{"formula": "(100) intermetallic Pt5Cu4 surface", "sg": "I4/mmm, tetragonal", "case": "8.1 Å film", "xc": "MEAM (force field)", "surface energy σ [J/m^2]": 1.70}
{"formula": "(100) Cl1 Ni1 O3 Sr2 surface", "sg": "P4/nmm, tetragonal", "case": "3.8 Å film", "xc": "DFT-LDA", "remark": "doubtful: it includes the strain energy of another functional's geometry", "surface energy σ [J/m^2]": 1.01}
{"formula": "(10-10) intermetallic Ru2RhAl3 surface", "sg": "P-3m1, trigonal", "case": "10.9 Å film", "xc": "PET-OMat-S (machine-learned potential)", "surface energy σ [J/m^2]": 2.50}
{"formula": "(110) intermetallic Ta3NbMo2 surface", "sg": "P4/mmm, tetragonal", "case": "6.8 Å film", "xc": "r²SCAN+SOC", "remark": "doubtful: it includes the strain energy of another functional's geometry", "surface energy σ [J/m^2]": 2.76}
{"formula": "titanium iridium oxide TiIrO4", "sg": "I41md, tetragonal", "case": "(110) surface, 6.9 Å film", "xc": "r2SCAN meta-GGA", "surface energy σ [J/m^2]": 1.66}
{"formula": "MgHfPt2Bi2", "sg": "I-42d", "case": "(110) surface, 9.1 Å film", "xc": "r2SCAN meta-GGA", "remark": "doubtful: it includes the strain energy of another functional's geometry", "surface energy σ [J/m^2]": 1.09}
{"formula": "(010) Mn1 P2 Rb2 S6 surface", "sg": "P21/c, monoclinic", "case": "12.2 Å film", "xc": "DFT-LDA", "remark": "doubtful: it includes the strain energy of another functional's geometry", "surface energy σ [J/m^2]": 0.19}
{"formula": "Sc5HfN6", "sg": "C2/m", "case": "(010) surface, 9.5 Å film", "xc": "DFT (PBEsol)", "surface energy σ [J/m^2]": 2.85}
{"formula": "B19 TiPd", "sg": "Pmma", "case": "(100) surface, 9.1 Å film", "xc": "r2SCAN meta-GGA", "surface energy σ [J/m^2]": 1.88}
{"formula": "yttrium tungsten oxide YWO4", "sg": "C2/c, monoclinic", "case": "(010) surface, 5.5 Å film", "xc": "r2SCAN meta-GGA", "surface energy σ [J/m^2]": 0.87}
{"formula": "cesium rubidium gold phosphide CsRbAuP", "sg": "Ama2, orthorhombic", "case": "(010) surface, 19.0 Å film", "xc": "r²SCAN+D4", "surface energy σ [J/m^2]": 0.54}
{"formula": "(010) intermetallic Y2IrNi surface", "sg": "P21/m, monoclinic", "case": "8.1 Å film", "xc": "TM", "remark": "doubtful: it includes the strain energy of another functional's geometry", "surface energy σ [J/m^2]": 1.72}
{"formula": "cesium copper arsenide CsCuAs", "sg": "C2/m, monoclinic", "case": "(010) surface, 4.1 Å film", "xc": "DFT (PBEsol)", "surface energy σ [J/m^2]": 0.59}
{"formula": "Hf2VZn", "sg": "P4/mmm", "case": "(110) surface, 16.2 Å film", "xc": "HSE06 hybrid DFT", "remark": "doubtful: it includes the strain energy of another functional's geometry", "surface energy σ [J/m^2]": 0.53}
{"formula": "zirconium cobalt silicide Zr2CoSi2", "sg": "C2/m, monoclinic", "case": "(010) surface, 3.8 Å film", "xc": "r2SCAN meta-GGA", "surface energy σ [J/m^2]": 2.45}
{"formula": "(11-20) C1 Mo2 N2 Ta1 surface", "sg": "P-6m2, hexagonal", "case": "5.8 Å film", "xc": "HSE06 hybrid DFT", "remark": "doubtful: it includes the strain energy of another functional's geometry", "surface energy σ [J/m^2]": 3.21}
{"formula": "hafnium copper silicide HfCu2Si2", "sg": "I4/mmm, tetragonal", "case": "(100) surface, 7.4 Å film", "xc": "DFT-LDA", "remark": "doubtful: it includes the strain energy of another functional's geometry", "surface energy σ [J/m^2]": 2.29}
{"formula": "(110) intermetallic CeAgCd2 surface", "sg": "Fm-3m, cubic", "case": "5.0 Å film", "xc": "r2SCAN meta-GGA", "remark": "doubtful: it includes the strain energy of another functional's geometry", "surface energy σ [J/m^2]": 0.79}
{"formula": "(110) C3 N2 Zr6 surface", "sg": "C2/m, monoclinic", "case": "4.7 Å film", "xc": "HSE06 hybrid DFT", "remark": "doubtful: it includes the strain energy of another functional's geometry", "surface energy σ [J/m^2]": 2.61}
{"formula": "PdIn", "sg": "C2/m", "case": "(100) surface, 12.2 Å film", "xc": "DFT (PBEsol)", "surface energy σ [J/m^2]": 1.53}
{"formula": "IrNiCu2", "sg": "P4mm", "case": "(110) surface, 3.7 Å film", "xc": "r2SCAN meta-GGA", "surface energy σ [J/m^2]": 2.26}
{"formula": "(001) intermetallic PdAg2 surface", "sg": "Pnma, orthorhombic", "case": "9.1 Å film", "xc": "GAM", "remark": "doubtful: it includes the strain energy of another functional's geometry", "surface energy σ [J/m^2]": 0.73}
{"formula": "tantalum hydride TaH2", "sg": "Fm-3m, cubic", "case": "(111) surface, 5.2 Å film", "xc": "DFT-LDA", "surface energy σ [J/m^2]": 1.50}
{"formula": "(110) intermetallic TiMnRhCo surface", "sg": "F-43m, cubic", "case": "4.2 Å film", "xc": "DFT (PBEsol)", "surface energy σ [J/m^2]": 2.24}
{"formula": "(110) intermetallic CaZnSn surface", "sg": "F-43m, cubic", "case": "9.3 Å film", "xc": "r²SCAN+D3(BJ)-ATM", "surface energy σ [J/m^2]": 0.98}
{"formula": "InGaAl3As5", "sg": "Cm", "case": "(010) surface, 4.1 Å film", "xc": "PET-OMAD-S (machine-learned potential)", "surface energy σ [J/m^2]": 0.60}
{"formula": "vanadium cobalt germanide VCoGe", "sg": "Pnma, orthorhombic", "case": "(100) surface, 11.9 Å film", "xc": "BEEF-vdW", "remark": "doubtful: it includes the strain energy of another functional's geometry", "surface energy σ [J/m^2]": 2.26}
{"formula": "(100) Cu1 F1 Se1 Sr1 surface", "sg": "P4/nmm, tetragonal", "case": "6.0 Å film", "xc": "SevenNet-0 (machine-learned potential)", "surface energy σ [J/m^2]": 0.50}
{"formula": "YRhIn", "sg": "P-62m", "case": "(10-10) surface, 19.2 Å film", "xc": "vdW-DF3-opt1", "remark": "doubtful: it includes the strain energy of another functional's geometry", "surface energy σ [J/m^2]": 1.43}
{"formula": "cesium tungsten bromide Cs2WBr6", "sg": "Fm-3m, cubic", "case": "(111) surface, 18.3 Å film", "xc": "LDA+SOC", "remark": "doubtful: it includes the strain energy of another functional's geometry", "surface energy σ [J/m^2]": 0.13}
{"formula": "LiSr2RuO6", "sg": "I4/m", "case": "(100) surface, 10.9 Å film", "xc": "DFT (PBEsol)", "surface energy σ [J/m^2]": 1.07}
{"formula": "rubidium rhenium iodide Rb2ReI6", "sg": "Fm-3m, cubic", "case": "(111) surface, 19.4 Å film", "xc": "r2SCAN meta-GGA", "remark": "not the ground state", "surface energy σ [J/m^2]": 0.06}